Computed values

Q: What does harmonic transition-state theory on RPBE//rev-vdW-DF2 give for the reaction Ta((CH3)3CN)(N(CH3)2)* → Ta(N(CH3)2)* + (CH3)3CN* on N-terminated ε-TaN(10-11) (remark: the saddle has no imaginary mode on a rigid slab)?
A: The log10(k_1/s⁻¹), forward step, T = 200 °C is 3.4, the log10(k_1/s⁻¹), forward step, T = 300 °C is 5.1, the log10(k_1/s⁻¹), forward step, T = 400 °C is 6.4 and the log10 k_b (s⁻¹ per site, unit coverages) at 300 °C is 3.2.